Simulation summary

B2 TiRu (Pm-3m), -4.5% uniaxial strain along [111]; HSE; lowest optical phonon at the zone centre (negative if imaginary): 228.7 cm⁻¹
Li3SO4F (P-43m); MS-B86bl (remark: doubtful); hole mass (harmonic mean over directions): 6.089 m_e
BaCaOS (P63mc); SevenNet-l3i5 (machine-learned potential); bulk modulus: 46 GPa
La2C2SO (Cm); r2SCAN+D3(BJ); calculated band gap: 2.5 eV
PdAg2Sn4 (R-3m); GGA-PBEsol; volume: 23 Å³ per atom
TiMnGa2 (P4/mmm); PBEsol+DMFT; largest lasting moment of a d shell in the paramagnet: 2.663 μB; largest instantaneous moment of a d shell: 3.050 μB
MgLa2SiO6 (C2/m); rVV10 (remark: doubtful: it includes the strain energy of another functional's geometry); energy of formation: -3.4 eV per atom
CsClF6 (R-3m); r²SCAN (remark: doubtful: two programs disagree under PBEsol); volume: 18 Å³ per atom